Within the learned potential PET-MAD (on structures that it relaxed and DFT didn't), LaMg2Ni (Cmcm, orthorhombic) (ion: H, by: interstitial) is found to have an activation energy for interstitial hydrogen hopping from a machine-learning force field of 0.29 eV and a 3D migration barrier of interstitial H (machine-learning potential) of 0.51 eV.
SmThMg2 (Fm-3m) (ion: H, by: interstitial) was studied in the learned potential PET-OMat (on structures that it relaxed and DFT didn't), where its activation energy for interstitial hydrogen hopping from a machine-learning force field equals 0.19 eV and its 3D migration barrier of interstitial H (machine-learning potential) equals 0.19 eV.